DFT results

compound, case, method, remark, isotropic hyperfine constant a(²⁹Si) [MHz], ²⁹Si anisotropic HFCC A_aniso (A∥ = A_iso + 2A_aniso) [MHz]
4H-silicon carbide, "defect pair of vanadium incorporated on the silicon sublattice and a carbon-on-silicon antisite defect, 4H polytype, charge -1, spin 1, on the quasi-cubic site of Si and the quasi-cubic site of Si, about C1 symmetry, nucleus: Si with 4 C at 1.85 to 1.91 Å, 3.06 Å from the atom with the most spin", HSE06, the isotropic part lacks core polarization, -18.0, -0.82